First-principles data

- MnCo₃ [I4/mmm, no. 139], start: PBEsol: G0W0@PBEsol G0W0/PBEsol hot-electron lifetime at 2 eV 3.4 fs, inelastic mean free path λ for electrons at 2 eV from one-shot GW with a PBEsol starting point 0.9 nm, hole lifetime at 2 eV (G0W0 on PBEsol) 2.8 fs, hole λ_inel (2 eV, G₀W₀ on PBEsol) 0.4 nm, inelastic mean free path λ for electrons at 5 eV from one-shot GW with a PBEsol starting point 1.1 nm, PBEsol-based G₀W₀ electron inelastic mean free path ratio (majority over minority spin) at 2 eV 34.2